Simulation summary

Formula  Space group  Case  Functional  Remark  Result
fluorinated (-111) facet of m-HfO2 carrying 18.3 F per square nanometre  -  reaction Hf* + 4 F* + 3 NH3(g) → Hf vacancy + HfF(NH2)3(g) + 3 HF(g) at a top Hf atom (originally bonded to already come out onto the surface, 6.3 Å from its site, and has 6 F), rebuilt surface structure, A_cell = 1.31 nm²  RPBE//r²SCAN+rVV10  r2SCAN+rVV10 missed its lab check on which materials etch; the surface has many rebuilt forms, and lower ones may exist; the surface is metastable, as it has a lower form  ΔE_overall per atom removed 4.71 eV
AlMe2Cl adsorbed on bare Si(111), with adatoms and rest atoms (2×2)  -  coverage 0.65 per nm², reacted: split into AlCH3Cl (on Si) and CH3 (on Si), 1 Al-C bond opened  r²SCAN+rVV10  this method missed its lab check; counts from the monomer, though the vapour can be largely dimers; other products may be lower  adsorption energy with surface reaction, referenced to the gas-phase molecule (exothermic negative) -2.63 eV
amorphous SiO2 with 4.1 OH per nm²  -  reaction SiMe(NMe2)3 → SiC7H21N3(H)* (in which the surface's O-H bond parts, with what it took from the surface in brackets; SiMe(NMe2)3 = tris(dimethylamino)(methyl)silane), 1.45 nm² cell  r²SCAN+rVV10  one patch of a glass that a learned potential made; the reference surface relaxed to a lower form; the slab has a lower form  N-H distance of the bond formed in the reaction, in the product geometry 1.06 Å
free-standing rutile (P42/mnm) SnO2(001) slab with 8 cation layers  -  unpassivated  r²SCAN+rVV10  this method missed its lab check  expansion (+) or contraction (−) of the 1–2 cation layer spacing relative to bulk (numbering starts at the outermost layer, both faces averaged) -21.6 %; expansion (+) or contraction (−) of the 2–3 cation layer spacing relative to bulk (numbering starts at the outermost layer, both faces averaged) 14.3 %; expansion (+) or contraction (−) of the 3–4 cation layer spacing relative to bulk (numbering starts at the outermost layer, both faces averaged) -9.2 %; expansion (+) or contraction (−) of the 4–5 cation layer spacing relative to bulk (numbering starts at the outermost layer, both faces averaged) 8.2 %
bare TiN(100) slab  -  WF6 adsorbed on a full inhibitor layer of butanethiol (bound by BuSH → C4H9S* + ½ H2; 5.6 per nm²), A = 1.78 nm² per cell  transition-state theory on r²SCAN+rVV10  not checked against measurements; its electronic state is in doubt; the reference layer relaxed to a lower form; with estimated vibrations  Arrhenius E_des for intact molecular desorption at 400 °C 0.33 eV; log10 of the attempt frequency for molecular desorption in s⁻¹ at 400 °C 15.5; log10 of the molecular desorption rate constant in s⁻¹ at 250 °C 12.2; log10 of the molecular desorption rate constant in s⁻¹ at 400 °C 13.0
ruthenium  P6_3/mmc, #194  In solute atom at the (0001) surface, In dopant in a topmost-layer Ru site at the B-step foot (close-packed step, triangular riser), line density 1 per 8.1 Å of step, non-reconstructed (01-19) vicinal face, A-B step alternation, 10.5 Å mean terrace width  PBEsol  converged only to about 0.04 eV  work function minus that of the bare surface -0.01 eV
Pca2₁ ZrO2 with Lu on 3.12% and Nb on 3.12% of the cation sites  -  unstressed, one Zr30LuNbO64 special quasi-random structure, single-domain, long axis labelled 1, positive 3 along the polarization relative to the fluorite parent phase  HSE06  not checked against measurements  piezoelectric charge coefficient (d33) -1.6 pm/V; piezoelectric charge coefficient (d31) -5.2 pm/V; piezoelectric charge coefficient (d32) -2.5 pm/V; piezoelectric charge coefficient (d15) -4.4 pm/V; piezoelectric charge coefficient (d24) 7.6 pm/V; effective d33,f of a film clamped by its substrate, along c -3.69 pm/V
gas-phase dissociative ionization e⁻ + PH(OMe) → P(OMe) + H⁺ + 2 e⁻  -  -  B2GP-PLYP-D3(BJ)//ωB97X-D3(BJ)  not checked against measurements  thermodynamic energy threshold E_thr at 0 K 16.61 eV